DFT results

According to PBEsol, the (010) face of La3Ni2Ge2 in #71 (8.6 Å film) has an electronic DOS in a window of about ±0.2 eV centered on the Fermi energy of 0.813 states/eV per atom. According to PBEsol, a neutral C interstitial in Y2Co3Ge in R-3m (24-atom cell) has a spin polarization near the Fermi level of -4.41 %, a total spin moment per cell of 0.708 μB and a largest local magnetic moment (spin contribution) of 0.308 μB. According to r2SCAN+SOC, a Li_Au center in Sr2Au in #140 (1 in 8) has an electronic DOS in a window of about ±0.4 eV centered on the Fermi energy of 0.760 states/eV per atom. At the HSE06 level, VTa2NbC4 in #166 (remark: doubtful: it includes the strain energy of another functional's geometry) shows a heat of formation of -0.7 eV per atom. According to HSE06, CdGeAsP in #24 (remark: doubtful: it includes the strain energy of another functional's geometry) has a mixing energy relative to CdGeP2 and CdGeAs2 in the I-42d structure of 6.090 meV atom⁻¹. According to MN12-L, Rh4NiSi2 in #166 has an electronic DOS in a window of about ±0.4 eV centered on the Fermi energy of 0.634 states/eV per atom. At the mBJ level, a P_S center (next to 4 Cd) in BeCd4S5 in #82 (1 in 15) shows a total spin moment per cell of 1 μB and a largest local magnetic moment (spin contribution) of 0.301 μB. At the SevenNet-0 (machine-learned potential) level, MgPdGa in P-62m shows an average volume per atom of 17 Å^3/atom. At the PET-OMat-S (machine-learned potential) level, BaMg5Pt2 in Immm shows a minimum optical phonon frequency ω_min at the Γ point (imaginary modes negative) of 61.59 1/cm. According to r2SCAN, the (100) face of HfTi2C3 in #139 (9.4 Å film) has a theoretical bandgap of 0.0 eV. At the HSE06 level, a La_Sr center (3-fold site) in Sr5Pd2In in #69 (1 in 20) shows a ΔE_sub of -0.1 eV. At the BLYP level, a neutral Cs_Sr center in CsSrF3 in #127 (40-atom cell) shows a total spin moment per cell of 1 μB and a largest local magnetic moment (spin contribution) of 0.166 μB.